First-principles data

Calculations on ordered Hg0.2Mg0.4Zn0.4Se0.2Te0.8 [#8] (+1% equibiaxial strain in (010)) with r2SCAN yield an a-axis length of 36.48 Å, a cell parameter along the b axis of 4.381 Å, a lattice parameter c of 7.761 Å, a ρ of 5.202 g/cm^3, a mean NN distance of 2.667 Å and a smallest first-neighbour distance of magnesium of 2.570 Å.
Calculations on ordered Mn8Si0.5Ge0.5 [#12] with r2SCAN+rVV10 (remark: doubtful: it includes the strain energy of another functional's geometry) yield a formation energy from the elements of 0.35 eV/atom.